Formula	System	Method	Remark	Distance from the attacked Zn to the leaving O [Å]	Distance from the attacked Zn to the molecule's Br [Å]	Distance from the molecule's Br to the transferred H [Å]	Distance from the leaving O to the transferred H [Å]
InGaZnO4 glass	reaction Zn-O + HBr → Zn-Br + H-O of one molecule with one Zn-O bond, at one 1.97 Å bond picked as typical, with the attacked Zn bonded to 4 O, and the leaving O to 1 Zn, 1 Ga and 2 In at angles of 104°, 106° and 112° to the bond, in the product	r2SCAN+rVV10	a learned potential made the glass; other bonds change too; the molecule falls apart with no barrier	3.50	2.70	2.71	1.00